Formula, Space group, Functional, Volume [Å³ per atom]
triclinic IrSbTe₄, P1, r2SCAN+rVV10, 28